Ga2Ge2S7 (space group Cmc21) (gap: G0W0, wavelength: 193, period: 100, width: 30, height: 150) was studied in r2SCAN with the gap of G0W0@r2SCAN, with independent particles, where its n (film, λ = 193 nm) equals 3.04 and its film k at 193 nm equals 1.36.
Ni2Rh2Ir (space group C2/m) was studied in LDA, where its V/N equals 12.1 Å³/atom.
ordered Sr1.5Ca1.5Sn0.5Ge0.5S4 (space group R3m) (wavelength: 580, thickness: 500, diameter: 5, bias: 0, gap: HSE06, bands: semilocal) was studied in HSE06, with r2SCAN's spin-orbit correction, where its calculated bandgap of the photodiode absorber equals 1.57 eV.
K4Zn7Sn6Sb10 (space group R3c) was studied in HSE06, where its calculated E_g equals 0.51 eV.
Within r2SCAN, Li3BaYMg2Sb4 (space group P3m1) is found to have a heat of formation of -0.93 eV atom⁻¹.
Within r2SCAN, IrV2O6 (space group P42/mnm) is found to have a V/N of 10.0 Å³/atom.
Within r2SCAN, MgCrIrS4 (space group Imma) (temperature: 300) is found to have a four-phonon scattering fraction for heat-carrying modes at 300 K from the Boltzmann transport equation with r2SCAN of 3.4 % and a phonon mean-free-path at a normalised accumulated thermal conductivity of 0.5 at 300 K (Peierls–Boltzmann equation, r²SCAN) of 182.2 nm.
InSn3 (space group Pm-3m) was studied in r2SCAN+rVV10, where its ħω_p,a equals 9.94 eV, its unscreened plasma frequency along b equals 9.94 eV, its plasma frequency ω_p along c equals 9.94 eV and its largest plasma energy ħω_p along any direction equals 9.94 eV.
ordered Mg0.5Cd0.5S (space group P3m1) (temperature: 300) was studied in Boltzmann equation in PET-MAD, on a structure that the potential relaxed and DFT didn't, where its MLIP-BTE fraction of phonon thermal conductivity arising from intermode tunneling at 300 K equals 2.40 %, its fractional four-phonon scattering rate Γ_4/Γ_tot of heat-carrying phonons at 300 K from the Boltzmann transport equation (BTE) using an ML interatomic potential equals 16.8 %, its phonon MFP at 50% of cumulative κ_L at 300 K from the Boltzmann transport equation with an MLIP equals 33.6 nm, its BTE-calculated a-axis lattice thermal conductivity κ_L at T = 300 K using a machine learning potential (MLP) equals 10.89 W/m·K, its lattice contribution to the thermal conductivity along b at 300 K (Boltzmann transport, ML interatomic potential) equals 10.89 W/m·K and its phonon thermal conductivity along the c axis at 300 K from the BTE with an ML potential equals 3.13 W/m·K.
ordered W0.5Mo0.5 (space group Fd-3m) was studied in r2SCAN, where its hyperbolic bandwidth equals 0.00 eV, its chroma equals 1, its L* colour parameter equals 80, its red–green coordinate a* equals 1, its b* (yellowness/blueness) equals 1 and its smallest principal value of ħω_p equals 7.49 eV.
ordered Ge0.5Si0.5N (space group P3m1) was studied in r2SCAN+rVV10, where its G-modulus equals 46 GPa and its elastic modulus equals 118 GPa.
In experiments on Sc2Si2O7 (C2/m), the linear thermal expansion coefficient is 5.37 10⁻⁶/K (ceramic, 298 to 1723 K). Within r2SCAN, quasi-harmonic to first order, thortveitite (Sc2Si2O7) (space group C2/m) is found to have an average linear CTE at 300 K (r2SCAN) of 2.6 ppm/°C, a mean linear CTE (300–1000 K, r2SCAN) of 4.0 ppm/°C, a thermodynamic Gruneisen parameter γ_th at T = 300 K from the r2SCAN meta-GGA of 0.55 and a r2SCAN thermal pressure coefficient at 300 K of 1.31 MPa/K.
CsSrAsO3 (space group P213) was studied in r2SCAN, where its K_0 equals 35 GPa.
Within HSEsol, scheelite-type sodium perrhenate is found to have a magnetic moment per atom of 0.00 Bohr magnetons per atom.
Within r2SCAN, TcIrSi3 (space group Pna21) is found to have a V/N of 14.0 Å³/atom.
Within MPB, on r2SCAN+rVV10 with the gap of G0W0@r2SCAN, La2ZrS5 (space group Pnma) (gap: G0W0) is found to have a lower wavelength bound of a waveguide's anomalous-dispersion regime of 698 nm.